First-principles data

DFT (r2SCAN) gives Zr6TiGa2 in P-62m, no. 189 a shortest Zr–Ti distance of 2.73 Å and a shortest Zr–Ga distance of 2.81 Å.
r2SCAN+U predicts that V2O3F in Cmcm, no. 63 has a shortest V–O distance of 1.73 Å and a shortest V–F distance of 1.98 Å.
DFT (r2SCAN) predicts that ZrTi7N8 in Fm-3m has a shortest Ti–N distance of 2.09 Å and a shortest Zr–N distance of 2.19 Å.
r2SCAN+rVV10 gives C24H22Cl2CoN6O2 in P-1, no. 2 a shortest H–Cl distance of 2.28 Å.
r2SCAN+U gives NaMn(CO3)2 in P-1 a shortest C–O distance of 1.26 Å, a shortest Mn–O distance of 1.95 Å and a shortest Na–O distance of 2.35 Å.
DFT (r2SCAN) gives La4RhSi3 in Pmm2 a shortest Rh–Si distance of 2.50 Å, a distance between nearest silicon atoms of 2.51 Å, a shortest La–Rh distance of 3.11 Å and a shortest La–Si distance of 3.12 Å.
DFT (r2SCAN) predicts that Ca3Rh3Zn in Cmcm, no. 63 has a shortest Rh–Zn distance of 2.53 Å, a distance between nearest rhodium atoms of 2.55 Å and a shortest Ca–Rh distance of 2.95 Å.
DFT (r2SCAN) gives CeRuSi3 in I4mm a shortest Ru–Si distance of 2.34 Å and a shortest Ce–Si distance of 3.06 Å.